Within PBEsol+SOC, Al4S2SeTe [Pm] is found to have a theoretical min. direct gap of 1.558 eV.